Relaxed structures from a DFT study of Rh(hfac)(CO)2 adsorbed on Rh(211) precovered with 5.6 CO per nm²

They can include metastable forms and reference structures, such as a clean host or a free molecule. Learned potentials proposed many of the starting structures, and made any amorphous part.

A slab (C17F6HO14Rh121), relaxed in rev-vdW-DF2 with the first 60 atoms held:
159
Lattice="13.4753 0 0 -2.6951 13.2031 0 0 0 25" pbc="T T F"
Rh 6.738 0 6
Rh -0.27 1.32 6
Rh 6.199 2.641 6
Rh -0.808 3.961 6
Rh 5.66 5.281 6
Rh -1.347 6.601 6
Rh 5.121 7.922 6
Rh -1.887 9.242 6
Rh 4.582 10.562 6
Rh -2.426 11.883 6
Rh 2.156 0.44 6.778
Rh 8.624 1.76 6.778
Rh 1.617 3.081 6.778
Rh 8.085 4.401 6.778
Rh 1.078 5.721 6.778
Rh 7.546 7.042 6.778
Rh 0.539 8.362 6.778
Rh 7.007 9.682 6.778
Rh 0 11.002 6.778
Rh 6.468 12.323 6.778
Rh 11.05 0.88 7.556
Rh 4.043 2.2 7.556
Rh 10.511 3.521 7.556
Rh 3.504 4.841 7.556
Rh 9.972 6.161 7.556
Rh 2.965 7.482 7.556
Rh 9.433 8.802 7.556
Rh 2.426 10.122 7.556
Rh 8.894 11.443 7.556
Rh 1.887 12.763 7.556
Rh 0 0 8.334
Rh 6.468 1.32 8.334
Rh -0.539 2.641 8.334
Rh 5.929 3.961 8.334
Rh -1.078 5.281 8.334
Rh 5.39 6.601 8.334
Rh -1.617 7.922 8.334
Rh 4.851 9.242 8.334
Rh -2.156 10.562 8.334
Rh 4.312 11.883 8.334
Rh 8.894 0.44 9.112
Rh 1.887 1.76 9.112
Rh 8.355 3.081 9.112
Rh 1.347 4.401 9.112
Rh 7.816 5.721 9.112
Rh 0.808 7.042 9.112
Rh 7.277 8.362 9.112
Rh 0.27 9.682 9.112
Rh 6.738 11.002 9.112
Rh -0.269 12.323 9.112
Rh 4.312 0.88 9.89
Rh 10.78 2.2 9.89
Rh 3.773 3.521 9.89
Rh 10.241 4.841 9.89
Rh 3.234 6.161 9.89
Rh 9.702 7.482 9.89
Rh 2.695 8.802 9.89
Rh 9.163 10.122 9.89
Rh 2.156 11.443 9.89
Rh 8.624 12.763 9.89
Rh 6.195 2.645 10.634
Rh 12.665 3.956 10.642
Rh 12.109 6.583 10.649
Rh 11.572 9.235 10.628
Rh 4.573 10.562 10.649
Rh 11.038 11.88 10.642
Rh 13.191 1.32 10.653
Rh 5.653 5.278 10.655
Rh 5.107 7.917 10.659
Rh 4.024 13.201 10.654
Rh 8.594 1.759 11.417
Rh 1.595 3.078 11.419
Rh 8.07 4.403 11.437
Rh 7.51 7.041 11.43
Rh 0.532 8.341 11.38
Rh 7.001 9.677 11.408
Rh -0.023 10.998 11.417
Rh 6.435 12.319 11.414
Rh 2.136 0.42 11.458
Rh 1.058 5.717 11.47
Rh 11.035 0.891 12.199
Rh 4.053 2.192 12.174
Rh 10.478 3.506 12.193
Rh 3.502 4.826 12.195
Rh 9.97 6.161 12.197
Rh 2.971 7.485 12.202
Rh 9.434 8.786 12.199
Rh 2.45 10.129 12.174
Rh 8.904 11.448 12.176
Rh 1.871 12.762 12.222
Rh 11.833 7.899 12.935
Rh 11.305 10.549 12.948
Rh 6.456 1.328 13
Rh 12.899 2.646 12.963
Rh 5.927 3.961 12.993
Rh 12.376 5.273 12.981
Rh 13.423 0.003 13.072
Rh 4.853 9.26 13.064
Rh 4.295 11.911 13.108
Rh 5.415 6.586 13.155
Rh 0.239 9.646 13.594
Rh 8.886 0.439 13.699
Rh 0.733 7.05 13.746
Rh 1.88 1.766 13.752
Rh 7.848 5.762 13.781
Rh 7.292 8.385 13.772
Rh 6.768 11.037 13.757
Rh 8.269 3.049 13.865
Rh 1.243 4.37 13.881
Rh -0.345 12.273 13.858
Rh 4.312 0.904 14.431
Rh 3.162 6.129 14.428
Rh 3.779 3.515 14.49
Rh 10.264 4.795 14.502
Rh 2.625 8.765 14.457
Rh 9.226 10.201 14.526
Rh 8.544 12.782 14.507
Rh 10.793 2.217 14.609
Rh 9.799 7.518 14.643
Rh 2.085 11.442 14.555
C 0.857 0.402 14.853
C 5.926 9.5 14.859
C 5.001 6.408 15.135
C 3.858 12.168 15.093
Rh -1.802 9.421 15.498
C 7.62 2.782 15.577
C 0.821 4.035 15.645
C 8.875 5.927 15.615
O 0.153 8.353 15.597
O -0.506 11.219 15.794
O 0.532 0.384 15.993
C 10.879 3.664 16.043
O 5.58 9.478 15.996
O 4.466 12.519 16.04
C 10.966 0.854 16.061
C 1.357 8.747 16.136
O 5.513 6.44 16.189
C 10.102 10.508 16.238
C 4.043 3.375 16.325
C 10.906 7.71 16.251
C 0.755 11.268 16.286
C 1.658 10.153 16.402
O 7.253 2.611 16.654
O 0.587 3.804 16.748
O 8.426 5.788 16.7
F 3.342 0.412 16.846
F 1.776 6.505 16.899
H 2.491 10.304 17.091
O 10.88 0.692 17.214
O 11.108 3.792 17.18
O 11.211 7.218 17.269
C 1.801 7.814 17.272
O 10.001 10.981 17.305
C 0.894 12.363 17.357
O 4.21 3.335 17.464
F 3.055 8.095 17.681
F 2.122 12.403 17.902
F 0.972 7.936 18.331
F -0.004 12.162 18.335

A slab (C17F6HO14Rh121), relaxed in rev-vdW-DF2 with the first 60 atoms held:
159
Lattice="13.4753 0 0 -2.6951 13.2031 0 0 0 25" pbc="T T F"
Rh 6.738 0 6
Rh -0.27 1.32 6
Rh 6.199 2.641 6
Rh -0.808 3.961 6
Rh 5.66 5.281 6
Rh -1.347 6.601 6
Rh 5.121 7.922 6
Rh -1.887 9.242 6
Rh 4.582 10.562 6
Rh -2.426 11.883 6
Rh 2.156 0.44 6.778
Rh 8.624 1.76 6.778
Rh 1.617 3.081 6.778
Rh 8.085 4.401 6.778
Rh 1.078 5.721 6.778
Rh 7.546 7.042 6.778
Rh 0.539 8.362 6.778
Rh 7.007 9.682 6.778
Rh 0 11.002 6.778
Rh 6.468 12.323 6.778
Rh 11.05 0.88 7.556
Rh 4.043 2.2 7.556
Rh 10.511 3.521 7.556
Rh 3.504 4.841 7.556
Rh 9.972 6.161 7.556
Rh 2.965 7.482 7.556
Rh 9.433 8.802 7.556
Rh 2.426 10.122 7.556
Rh 8.894 11.443 7.556
Rh 1.887 12.763 7.556
Rh 0 0 8.334
Rh 6.468 1.32 8.334
Rh -0.539 2.641 8.334
Rh 5.929 3.961 8.334
Rh -1.078 5.281 8.334
Rh 5.39 6.601 8.334
Rh -1.617 7.922 8.334
Rh 4.851 9.242 8.334
Rh -2.156 10.562 8.334
Rh 4.312 11.883 8.334
Rh 8.894 0.44 9.112
Rh 1.887 1.76 9.112
Rh 8.355 3.081 9.112
Rh 1.347 4.401 9.112
Rh 7.816 5.721 9.112
Rh 0.808 7.042 9.112
Rh 7.277 8.362 9.112
Rh 0.27 9.682 9.112
Rh 6.738 11.002 9.112
Rh -0.269 12.323 9.112
Rh 4.312 0.88 9.89
Rh 10.78 2.2 9.89
Rh 3.773 3.521 9.89
Rh 10.241 4.841 9.89
Rh 3.234 6.161 9.89
Rh 9.702 7.482 9.89
Rh 2.695 8.802 9.89
Rh 9.163 10.122 9.89
Rh 2.156 11.443 9.89
Rh 8.624 12.763 9.89
Rh 6.189 2.644 10.648
Rh -0.803 3.954 10.637
Rh 12.107 6.59 10.646
Rh 11.569 9.239 10.627
Rh 4.57 10.56 10.646
Rh 11.036 11.881 10.646
Rh 13.189 1.31 10.652
Rh 5.644 5.281 10.65
Rh 5.109 7.922 10.653
Rh 4.02 13.196 10.65
Rh 8.594 1.758 11.408
Rh 1.595 3.07 11.394
Rh 8.069 4.408 11.419
Rh 1.057 5.729 11.45
Rh 7.507 7.04 11.422
Rh 0.527 8.344 11.374
Rh 7 9.677 11.406
Rh -0.022 10.992 11.416
Rh 6.435 12.317 11.407
Rh 2.134 0.416 11.456
Rh 11.033 0.891 12.201
Rh 4.037 2.197 12.198
Rh 10.516 3.519 12.175
Rh 3.523 4.839 12.184
Rh 9.971 6.16 12.2
Rh 2.973 7.487 12.198
Rh 9.43 8.783 12.2
Rh 2.449 10.13 12.173
Rh 8.901 11.448 12.175
Rh 1.875 12.77 12.219
Rh 11.821 7.914 12.921
Rh 12.9 2.633 12.956
Rh 11.308 10.554 12.954
Rh 6.444 1.333 13.1
Rh 5.915 3.956 13.118
Rh 12.356 5.26 13.051
Rh 5.425 6.582 13.136
Rh 4.848 9.259 13.064
Rh 4.292 11.916 13.091
Rh 10.725 13.193 13.121
Rh 0.242 9.634 13.601
Rh 8.885 0.425 13.698
Rh 8.35 3.073 13.727
Rh 1.837 1.754 13.756
Rh 1.298 4.363 13.765
Rh 7.853 5.788 13.788
Rh 0.723 7.058 13.83
Rh 7.287 8.386 13.769
Rh 6.755 11.032 13.754
Rh -0.322 12.247 13.794
Rh 4.218 0.872 14.445
Rh 3.182 6.146 14.428
Rh 3.626 3.498 14.527
Rh 10.205 4.782 14.527
Rh 2.629 8.773 14.455
Rh 9.216 10.208 14.522
Rh 8.519 12.771 14.509
Rh 10.738 2.205 14.616
Rh 9.803 7.529 14.647
Rh 2.096 11.445 14.564
C 6.612 2.732 14.702
C -0.106 5.412 14.842
C 0.643 0.645 14.902
C 5.917 9.49 14.856
C 5.015 6.367 15.132
C 3.869 12.156 15.095
Rh -1.818 9.477 15.506
C 8.848 5.946 15.637
O 0.157 8.445 15.615
O -0.534 11.31 15.77
O 6.343 2.637 15.86
O 0.39 0.557 16.049
C 10.784 0.805 16.05
O -0.416 5.313 15.985
O 5.575 9.462 15.995
O 4.49 12.508 16.032
C 10.652 3.578 16.099
C 1.367 8.84 16.145
O 5.543 6.379 16.178
C 10.091 10.569 16.225
C 3.216 3.532 16.343
C 10.84 7.795 16.29
C 0.72 11.354 16.283
C 1.633 10.254 16.419
O 8.394 5.838 16.722
F 3.293 0.508 16.797
F 1.907 6.608 16.899
H 2.455 10.42 17.119
O 10.606 0.615 17.188
O 10.752 3.679 17.255
C 1.83 7.912 17.284
O 9.991 11.072 17.279
C 0.854 12.466 17.335
O 11.083 7.366 17.351
O 2.945 3.56 17.46
F 3.051 8.268 17.734
F 2.08 12.529 17.878
F 0.962 7.968 18.316
F -0.045 12.284 18.314

A slab (C17F6HO14Rh121), relaxed in rev-vdW-DF2 with the first 60 atoms held:
159
Lattice="13.4753 0 0 -2.6951 13.2031 0 0 0 25" pbc="T T F"
Rh 6.738 0 6
Rh -0.27 1.32 6
Rh 6.199 2.641 6
Rh -0.808 3.961 6
Rh 5.66 5.281 6
Rh -1.347 6.601 6
Rh 5.121 7.922 6
Rh -1.887 9.242 6
Rh 4.582 10.562 6
Rh -2.426 11.883 6
Rh 2.156 0.44 6.778
Rh 8.624 1.76 6.778
Rh 1.617 3.081 6.778
Rh 8.085 4.401 6.778
Rh 1.078 5.721 6.778
Rh 7.546 7.042 6.778
Rh 0.539 8.362 6.778
Rh 7.007 9.682 6.778
Rh 0 11.002 6.778
Rh 6.468 12.323 6.778
Rh 11.05 0.88 7.556
Rh 4.043 2.2 7.556
Rh 10.511 3.521 7.556
Rh 3.504 4.841 7.556
Rh 9.972 6.161 7.556
Rh 2.965 7.482 7.556
Rh 9.433 8.802 7.556
Rh 2.426 10.122 7.556
Rh 8.894 11.443 7.556
Rh 1.887 12.763 7.556
Rh 0 0 8.334
Rh 6.468 1.32 8.334
Rh -0.539 2.641 8.334
Rh 5.929 3.961 8.334
Rh -1.078 5.281 8.334
Rh 5.39 6.601 8.334
Rh -1.617 7.922 8.334
Rh 4.851 9.242 8.334
Rh -2.156 10.562 8.334
Rh 4.312 11.883 8.334
Rh 8.894 0.44 9.112
Rh 1.887 1.76 9.112
Rh 8.355 3.081 9.112
Rh 1.347 4.401 9.112
Rh 7.816 5.721 9.112
Rh 0.808 7.042 9.112
Rh 7.277 8.362 9.112
Rh 0.27 9.682 9.112
Rh 6.738 11.002 9.112
Rh -0.269 12.323 9.112
Rh 4.312 0.88 9.89
Rh 10.78 2.2 9.89
Rh 3.773 3.521 9.89
Rh 10.241 4.841 9.89
Rh 3.234 6.161 9.89
Rh 9.702 7.482 9.89
Rh 2.695 8.802 9.89
Rh 9.163 10.122 9.89
Rh 2.156 11.443 9.89
Rh 8.624 12.763 9.89
Rh 13.192 1.314 10.635
Rh 12.659 3.956 10.64
Rh 12.116 6.593 10.643
Rh 5.115 7.922 10.649
Rh 11.563 9.235 10.632
Rh 4.58 10.562 10.644
Rh 11.04 11.88 10.64
Rh 6.176 2.639 10.665
Rh 5.647 5.284 10.656
Rh 4.022 13.198 10.662
Rh 8.572 1.75 11.424
Rh 1.593 3.074 11.396
Rh 8.071 4.401 11.416
Rh 7.514 7.023 11.441
Rh 0.539 8.347 11.366
Rh 7.001 9.679 11.416
Rh -0.001 10.995 11.394
Rh 6.452 12.317 11.418
Rh 2.14 0.412 11.452
Rh 1.053 5.733 11.454
Rh 11.036 0.887 12.178
Rh 4.044 2.211 12.204
Rh 10.507 3.527 12.199
Rh 3.518 4.851 12.194
Rh 9.978 6.156 12.196
Rh 2.966 7.487 12.196
Rh 9.427 8.786 12.207
Rh 2.456 10.133 12.17
Rh 8.892 11.448 12.19
Rh 1.892 12.744 12.217
Rh 11.847 7.931 12.919
Rh 11.306 10.551 12.941
Rh 12.913 2.615 12.959
Rh 4.838 9.239 12.974
Rh 10.775 13.201 12.99
Rh 6.48 1.31 13.136
Rh 5.915 3.989 13.069
Rh 12.363 5.262 13.067
Rh 5.4 6.651 13.149
Rh 4.297 11.868 13.121
Rh 0.259 9.655 13.588
Rh 8.917 0.462 13.738
Rh 1.821 1.758 13.691
Rh 7.268 8.403 13.746
Rh 8.346 3.071 13.758
Rh 1.307 4.346 13.765
Rh 0.722 7.05 13.838
Rh -0.366 12.274 13.769
Rh 7.851 5.773 13.873
Rh 6.722 10.996 13.874
Rh 4.218 0.868 14.431
Rh 3.174 6.148 14.441
Rh 2.636 8.791 14.449
Rh 3.655 3.489 14.52
Rh 10.246 4.783 14.526
Rh 2.001 11.43 14.538
Rh 8.66 12.829 14.469
Rh 10.823 2.198 14.58
Rh 9.825 7.5 14.623
Rh 9.182 10.193 14.582
C 6.914 4.159 14.863
C -0.095 5.392 14.855
C 5.157 11.654 14.939
C 6.057 1.143 15.13
C 4.925 6.749 15.135
Rh -1.803 9.468 15.455
C 7.368 9.826 15.479
O 0.159 8.41 15.618
C 12.009 1.039 15.743
C 8.578 6.366 15.717
O -0.606 11.314 15.732
O 6.582 4.027 15.993
O -0.399 5.273 15.997
C 10.575 3.537 16.069
C 1.357 8.844 16.14
O 4.812 11.688 16.066
O 6.605 1.194 16.163
O 5.407 6.989 16.176
C 10.885 7.755 16.247
C 10.129 10.584 16.242
C 0.657 11.361 16.236
C 3.369 3.577 16.357
C 1.586 10.268 16.388
O 6.984 9.57 16.562
O 12.735 1.116 16.657
F 3.048 0.477 16.798
O 8.273 6.215 16.836
F 1.937 6.635 16.924
H 2.41 10.47 17.078
O 10.549 3.599 17.235
O 11.159 7.34 17.305
C 1.838 7.943 17.291
O 10.103 11.092 17.295
C 0.763 12.468 17.295
O 3.191 3.63 17.492
F 3.053 8.33 17.735
F 2.017 12.63 17.753
F 0.972 7.998 18.323
F -0.041 12.184 18.335

A slab (C17F6HO14Rh121), relaxed in rev-vdW-DF2 with the first 60 atoms held:
159
Lattice="13.4753 0 0 -2.6951 13.2031 0 0 0 25" pbc="T T F"
Rh 6.738 0 6
Rh -0.27 1.32 6
Rh 6.199 2.641 6
Rh -0.808 3.961 6
Rh 5.66 5.281 6
Rh -1.347 6.601 6
Rh 5.121 7.922 6
Rh -1.887 9.242 6
Rh 4.582 10.562 6
Rh -2.426 11.883 6
Rh 2.156 0.44 6.778
Rh 8.624 1.76 6.778
Rh 1.617 3.081 6.778
Rh 8.085 4.401 6.778
Rh 1.078 5.721 6.778
Rh 7.546 7.042 6.778
Rh 0.539 8.362 6.778
Rh 7.007 9.682 6.778
Rh 0 11.002 6.778
Rh 6.468 12.323 6.778
Rh 11.05 0.88 7.556
Rh 4.043 2.2 7.556
Rh 10.511 3.521 7.556
Rh 3.504 4.841 7.556
Rh 9.972 6.161 7.556
Rh 2.965 7.482 7.556
Rh 9.433 8.802 7.556
Rh 2.426 10.122 7.556
Rh 8.894 11.443 7.556
Rh 1.887 12.763 7.556
Rh 0 0 8.334
Rh 6.468 1.32 8.334
Rh -0.539 2.641 8.334
Rh 5.929 3.961 8.334
Rh -1.078 5.281 8.334
Rh 5.39 6.601 8.334
Rh -1.617 7.922 8.334
Rh 4.851 9.242 8.334
Rh -2.156 10.562 8.334
Rh 4.312 11.883 8.334
Rh 8.894 0.44 9.112
Rh 1.887 1.76 9.112
Rh 8.355 3.081 9.112
Rh 1.347 4.401 9.112
Rh 7.816 5.721 9.112
Rh 0.808 7.042 9.112
Rh 7.277 8.362 9.112
Rh 0.27 9.682 9.112
Rh 6.738 11.002 9.112
Rh -0.269 12.323 9.112
Rh 4.312 0.88 9.89
Rh 10.78 2.2 9.89
Rh 3.773 3.521 9.89
Rh 10.241 4.841 9.89
Rh 3.234 6.161 9.89
Rh 9.702 7.482 9.89
Rh 2.695 8.802 9.89
Rh 9.163 10.122 9.89
Rh 2.156 11.443 9.89
Rh 8.624 12.763 9.89
Rh 6.189 2.644 10.648
Rh -0.803 3.954 10.637
Rh 12.107 6.59 10.646
Rh 11.569 9.239 10.627
Rh 4.57 10.56 10.646
Rh 11.036 11.88 10.646
Rh 13.189 1.31 10.652
Rh 5.644 5.281 10.65
Rh 5.109 7.922 10.653
Rh 4.02 13.196 10.65
Rh 8.594 1.758 11.408
Rh 1.595 3.07 11.395
Rh 8.069 4.408 11.419
Rh 1.057 5.729 11.45
Rh 7.507 7.04 11.422
Rh 0.527 8.344 11.374
Rh 7 9.677 11.406
Rh -0.022 10.992 11.416
Rh 6.435 12.317 11.407
Rh 2.134 0.415 11.456
Rh 11.033 0.891 12.201
Rh 4.037 2.198 12.198
Rh 10.516 3.519 12.175
Rh 3.523 4.839 12.185
Rh 9.971 6.16 12.2
Rh 2.973 7.487 12.198
Rh 9.43 8.783 12.2
Rh 2.449 10.13 12.173
Rh 8.902 11.448 12.175
Rh 1.875 12.77 12.219
Rh 11.821 7.914 12.921
Rh 12.9 2.633 12.956
Rh 11.308 10.554 12.954
Rh 6.444 1.333 13.1
Rh 5.915 3.956 13.118
Rh 12.356 5.26 13.051
Rh 5.425 6.582 13.136
Rh 4.848 9.259 13.064
Rh 4.292 11.916 13.091
Rh 10.725 13.193 13.12
Rh 0.243 9.634 13.601
Rh 8.885 0.425 13.698
Rh 8.35 3.073 13.727
Rh 1.837 1.754 13.756
Rh 1.298 4.362 13.765
Rh 7.853 5.788 13.788
Rh 0.723 7.058 13.83
Rh 7.287 8.386 13.769
Rh 6.755 11.033 13.754
Rh -0.322 12.246 13.794
Rh 4.218 0.873 14.445
Rh 3.183 6.145 14.428
Rh 3.627 3.498 14.526
Rh 10.204 4.782 14.527
Rh 2.629 8.772 14.454
Rh 9.216 10.208 14.522
Rh 8.519 12.771 14.508
Rh 10.739 2.205 14.616
Rh 9.803 7.529 14.647
Rh 2.096 11.445 14.564
C 6.613 2.73 14.702
C -0.106 5.412 14.842
C 0.644 0.643 14.902
C 5.917 9.49 14.856
C 5.015 6.369 15.132
C 3.869 12.155 15.095
Rh -1.819 9.477 15.506
C 8.848 5.946 15.637
O 0.157 8.446 15.614
O -0.533 11.31 15.77
O 6.346 2.635 15.86
O 0.391 0.555 16.049
O -0.416 5.313 15.985
O 5.575 9.463 15.995
O 4.491 12.507 16.031
C 10.792 0.806 16.051
C 10.651 3.578 16.099
C 1.367 8.84 16.145
O 5.543 6.382 16.178
C 10.09 10.57 16.226
C 3.231 3.535 16.346
C 10.84 7.795 16.29
C 0.72 11.355 16.283
C 1.633 10.254 16.419
O 8.394 5.839 16.722
F 3.29 0.508 16.797
F 1.907 6.608 16.899
H 2.454 10.42 17.12
O 10.62 0.618 17.191
O 10.75 3.679 17.255
C 1.829 7.911 17.284
O 9.99 11.072 17.279
C 0.854 12.467 17.334
O 11.084 7.367 17.352
O 2.972 3.564 17.465
F 3.05 8.268 17.735
F 2.081 12.531 17.877
F 0.961 7.967 18.315
F -0.044 12.283 18.315

A slab (C17F6HO14Rh121), relaxed in rev-vdW-DF2 with the first 60 atoms held:
159
Lattice="13.4753 0 0 -2.6951 13.2031 0 0 0 25" pbc="T T F"
Rh 6.738 0 6
Rh -0.27 1.32 6
Rh 6.199 2.641 6
Rh -0.808 3.961 6
Rh 5.66 5.281 6
Rh -1.347 6.601 6
Rh 5.121 7.922 6
Rh -1.887 9.242 6
Rh 4.582 10.562 6
Rh -2.426 11.883 6
Rh 2.156 0.44 6.778
Rh 8.624 1.76 6.778
Rh 1.617 3.081 6.778
Rh 8.085 4.401 6.778
Rh 1.078 5.721 6.778
Rh 7.546 7.042 6.778
Rh 0.539 8.362 6.778
Rh 7.007 9.682 6.778
Rh 0 11.002 6.778
Rh 6.468 12.323 6.778
Rh 11.05 0.88 7.556
Rh 4.043 2.2 7.556
Rh 10.511 3.521 7.556
Rh 3.504 4.841 7.556
Rh 9.972 6.161 7.556
Rh 2.965 7.482 7.556
Rh 9.433 8.802 7.556
Rh 2.426 10.122 7.556
Rh 8.894 11.443 7.556
Rh 1.887 12.763 7.556
Rh 0 0 8.334
Rh 6.468 1.32 8.334
Rh -0.539 2.641 8.334
Rh 5.929 3.961 8.334
Rh -1.078 5.281 8.334
Rh 5.39 6.601 8.334
Rh -1.617 7.922 8.334
Rh 4.851 9.242 8.334
Rh -2.156 10.562 8.334
Rh 4.312 11.883 8.334
Rh 8.894 0.44 9.112
Rh 1.887 1.76 9.112
Rh 8.355 3.081 9.112
Rh 1.347 4.401 9.112
Rh 7.816 5.721 9.112
Rh 0.808 7.042 9.112
Rh 7.277 8.362 9.112
Rh 0.27 9.682 9.112
Rh 6.738 11.002 9.112
Rh -0.269 12.323 9.112
Rh 4.312 0.88 9.89
Rh 10.78 2.2 9.89
Rh 3.773 3.521 9.89
Rh 10.241 4.841 9.89
Rh 3.234 6.161 9.89
Rh 9.702 7.482 9.89
Rh 2.695 8.802 9.89
Rh 9.163 10.122 9.89
Rh 2.156 11.443 9.89
Rh 8.624 12.763 9.89
Rh 13.19 1.326 10.643
Rh 6.188 2.641 10.647
Rh 5.654 5.276 10.639
Rh 12.112 6.596 10.648
Rh 5.108 7.915 10.64
Rh 11.584 9.24 10.629
Rh 4.562 10.551 10.641
Rh 11.03 11.889 10.649
Rh 6.717 -0.001 10.656
Rh 12.657 3.962 10.659
Rh 2.13 0.445 11.443
Rh 8.609 1.756 11.424
Rh 1.598 3.077 11.427
Rh 8.068 4.383 11.43
Rh 1.069 5.717 11.417
Rh 7.526 7.042 11.419
Rh 0.512 8.358 11.399
Rh 6.986 9.663 11.424
Rh -0.028 11.011 11.42
Rh 6.44 12.315 11.4
Rh 11.05 0.907 12.203
Rh 4.021 2.196 12.214
Rh 10.525 3.53 12.208
Rh 3.511 4.841 12.184
Rh 9.972 6.166 12.181
Rh 2.967 7.478 12.196
Rh 9.432 8.812 12.183
Rh 2.421 10.123 12.184
Rh 8.892 11.438 12.183
Rh 1.877 12.771 12.211
Rh 12.934 2.645 12.977
Rh 5.934 3.971 12.982
Rh 5.399 6.599 12.981
Rh 11.835 7.952 12.993
Rh 4.835 9.232 12.981
Rh 11.311 10.549 12.993
Rh 4.302 11.847 12.971
Rh 10.751 13.189 12.977
Rh 6.437 1.304 13.083
Rh 12.374 5.291 13.089
Rh 8.897 0.365 13.744
Rh 7.775 5.715 13.682
Rh 0.784 7.101 13.743
Rh 0.241 9.677 13.686
Rh 6.712 10.992 13.687
Rh -0.339 12.308 13.73
Rh 1.351 4.417 13.76
Rh 1.794 1.777 13.908
Rh 8.339 3.047 13.865
Rh 7.232 8.359 13.856
Rh 10.155 4.89 14.544
Rh 3.294 6.177 14.533
Rh 9.675 7.467 14.476
Rh 9.221 10.133 14.478
Rh 2.136 11.433 14.537
Rh 8.518 12.669 14.489
Rh 4.25 0.886 14.573
Rh 10.868 2.222 14.607
Rh 3.861 3.552 14.553
Rh 2.707 8.832 14.558
C -0.029 5.555 14.845
C 7.455 1.385 14.85
Rh 13.112 0.908 15.621
C 6.734 8.182 15.628
C 9.409 3.383 15.699
C 4.513 5.095 15.723
C 1.447 1.971 15.774
C 3.152 10.308 15.884
O 7.191 1.179 15.986
C 4.497 2.291 16.027
O -0.256 5.59 16.01
C 10.092 6.238 16.036
C 2.868 7.465 16.041
O -1.912 12.269 15.965
C 1.552 12.67 16.027
C 12.072 2.582 16.117
F -0.392 10.056 16.409
C 9.549 11.005 16.442
C 10.966 11.213 16.356
O 5.259 5.268 16.605
C 8.69 12.22 16.583
O 6.436 8.064 16.733
F 6.636 10.968 16.665
O 9.057 3.252 16.815
O 1.699 2.309 16.869
O 3.719 10.442 16.895
F 11.319 8.93 17.031
H 9.235 10.125 17.024
C -1.6 10.155 17.018
O 11.94 0.136 17.055
O 12.188 3.245 17.072
O 4.788 2.357 17.151
O 10.152 6.333 17.197
O 2.717 7.407 17.198
O 1.267 12.587 17.157
C 7.337 11.969 17.273
F 6.577 13.066 17.29
F -1.383 10.534 18.291
F 7.546 11.574 18.552
